triclinic MnSi$_3$P$_5$ (#1) | r2SCAN, of the electrons alone, at long wavelengths | optical anisotropy Δn: 0.403 | index of refraction: 4.100
monoclinic aluminium vanadate (#12) | r2SCAN+U, of the electrons alone, at long wavelengths | optical anisotropy Δn: 0.293 | index of refraction: 2.170
orthorhombic Ga$_2$HgP$_3$H$_3$Te (#36) | HSEsol, of the electrons alone, at long wavelengths | optical anisotropy Δn: 0.040 | index of refraction: 2.683
β-TaON (P21/c) | r2SCANh, of the electrons alone, at long wavelengths | optical anisotropy Δn: 0.259 | index of refraction: 2.713
SiO2 (Cc) | r2SCAN, of the electrons alone, at long wavelengths | optical anisotropy Δn: 0.001 [experiment: size of the birefringence 0.004 (tridymite (monoclinic), at 589 nm)]
Cu2MnTi2O8 (Pmn21) | HSE06, on the structure from r2SCAN+U, of the electrons alone, at long wavelengths | optical anisotropy Δn: 0.342 | index of refraction: 2.334
rhombohedral LuPr$_2$CsI$_2$O$_{12}$ (#148) | r2SCAN0, of the electrons alone, at long wavelengths | optical anisotropy Δn: 0.148 | index of refraction: 1.677
PbSc2O4 (Pnma) | r2SCANh, of the electrons alone, at long wavelengths | optical anisotropy Δn: 0.112 | index of refraction: 2.301